According to r2SCAN, the (210) surface of Ta3Ru8Al3Sn2 [Pm-3m] has a specific surface energy of 2.70 J m-2.

According to GW (G0W0 from r2SCAN), Ge12Si5 [Fd-3m] (start: r²SCAN) has a calculated band gap of 1.55 eV.

At the r2SCAN level, Hf9Zr12N22 [P-3m1] shows a calculated band gap of 0.00 eV.

At the r2SCAN level, K3W4O12 [Im-3m] shows a total magnetic moment per atom of 0.00 μB per atom.

According to r2SCAN, ThCu2Zn9 [I41/amd] has an atomic volume of 15.0 Å3/atom.

At the r2SCAN level, Nb2B(321) surface [I4/mcm] shows a specific surface energy of 3.01 J m-2.

At the the study of a defect (r2SCAN, against HSE06's band edges) level, a copper interstitial defect (Cu(i)) in ordered Sc0.25Al0.75N [Pmn21] shows a defect formation energy at mid-gap under the most favorable growth conditions of 3.99 eV and an E_f(Cu_i) at EF = E_VBM + Eg/2 with μ_Cu at its elemental value of 3.99 eV.

According to r2SCAN, Ba4Al5SiAsO12 [I-4] has a mass per unit volume of 3.79 g/cc, a decomposition energy ΔEd (compound minus competing phases) of 7 meV per atom and a cohesive energy per atom of 6.05 eV/atom.

According to r2SCAN+rVV10, Cs2In2As [I4/mmm] has a total magnetic moment per atom of 0.00 μB per atom.

At the r2SCAN+rVV10 level, SbAs3O6 [P21] shows an elongation of the crystal's equilibrium form of 1.56 and a Wulff area fraction of the main facet family of 63 %.

According to r2SCAN, Li2CuSnBS5(201) surface [C2221] has a specific surface energy of 0.39 J m-2.

According to PBEsol, ordered WIrIn0.75Ga0.25(211) surface [P-43m] has a specific surface energy of 2.17 J m-2.

At the r2SCAN level, YScNb18V18C38 [R-3] (remark: the magnetic order is undecided) shows a total magnetic moment per atom of 0.00 μB per atom.

At the r2SCAN level, Hf2TaB2 [P4/mbm] (no spin) shows an atomic volume of 13.9 Å3/atom.

According to r2SCAN, Ag8Ru8O27 [P-1] has a mass per unit volume of 5.73 g/cc, a decomposition energy ΔEd (compound minus competing phases) of 141 meV per atom, a cohesive energy per atom of 4.10 eV/atom and a DOS(EF) of 0.23 per eV per atom.

According to r2SCAN, Mg2Ni9O13(001) surface [Cm] has a *H2O adsorption energy ΔE from r2SCAN of -1.09 eV, a *NH3 adsorption energy ΔE from r2SCAN of -1.41 eV and an adsorption energy of H2O relative to that of NH3 at the r²SCAN level of 0.32 eV.